First-principles data

crystal & space group & method & remark & ΔE$_f$ [eV atom⁻¹] & lab value \\
\hline
Mg$_2$NbTe$_2$ & P6$_3$/mmc & PBE+D3(BJ) & - & 0.3 & - \\
tetragonal perovskite strontium stannate & - & r2SCAN meta-GGA & doubtful: it includes the strain energy of another functional's geometry & -2.5 & - \\
SnNbS2Se2 & P3m1 & r²SCAN+rVV10 & doubtful: it includes the strain energy of another functional's geometry & -0.7 & - \\
O$_5$SiW & Pmma & DFT (PBEsol) & - & -2.2 & - \\
CHf$_3$N$_4$Zr$_2$ & Immm & MACE-MPA-0 (machine-learned potential) & - & -1.7 & - \\
AlMg$_2$O$_6$Ta & P4/mmm & revTPSS & - & -2.5 & - \\
carbon dioxide & C2/c & r2SCAN meta-GGA & doubtful: it includes the strain energy of another functional's geometry & -0.8 & - \\
Fe$_6$MnPt & P4/mmm & DFT (PBEsol) & - & 0.0 & - \\
HfMoS$_8$Zr$_2$ & C2/m & MACE-MPA-0 (machine-learned potential) & - & -1.3 & - \\
As$_6$Ca$_5$Ga$_2$ & Pbam & DFT (PBEsol) & doubtful: it includes the strain energy of another functional's geometry & -0.9 & - \\
calcium titanate & R3m & WC & doubtful: it includes the strain energy of another functional's geometry & -3.2 & CaTiO3 (orthorhombic perovskite, Pnma): formation enthalpy -1660.6 kJ/mol, or -3.4423 eV/atom (298 K) \\
HfZrSi4 & F222 & r2SCAN meta-GGA & doubtful: it includes the strain energy of another functional's geometry & -0.5 & - \\
ordered Hf$_{0.5}$Zr$_{0.5}$Se$_2$ & P2$_1$/m & DFT (PBE) & doubtful: it includes the strain energy of another functional's geometry & -1.3 & - \\
ordered Sc$_{0.5}$In$_{0.5}$N & C2/m & DFT (PBEsol) & - & -0.9 & - \\
ZrNiSi2 & P4/mmm & r2SCAN meta-GGA & doubtful: it includes the strain energy of another functional's geometry & -0.4 & - \\
cadmium oxide & P6$_3$mc & MACE-MPA-0 (machine-learned potential) & - & -1.1 & CdO (NaCl structure, Fm-3m): formation enthalpy -61 kcal/mol \\